Computed values

an As vacancy near the interface of Al2O3 on cation-terminated In0.5Ga0.5As(001), 4.9 Å into the In0.5Ga0.5As from interface 1, the upper cation-terminated (001) face of In0.5Ga0.5As against Al2O3, at a site bonded to 2 Ga + 2 In by r²SCAN (remark: one site in one model; one charge is only metastable; includes a wider rearrangement of the stack; not converged with the cell's size; the same calculation in HSE06 missed its lab check) -> transition level above valence band of In0.5Ga0.5As (+3/+1) -0.48 eV, transition level above valence band of In0.5Ga0.5As (+2/+1) -0.72 eV, transition level above valence band of In0.5Ga0.5As (+1/0) 0.55 eV, transition level above valence band of In0.5Ga0.5As (0/-1) 0.46 eV
P vacancy near the interface of coherently strained In0.5Ga0.5As on InP(001), d = 5.2 Å from interface 1 into InP, NN: 4 In by HISS (remark: one site in one model; the same calculation in HSE06 missed its lab check) -> transition level above valence band of In0.5Ga0.5As (+1/-1) 0.82 eV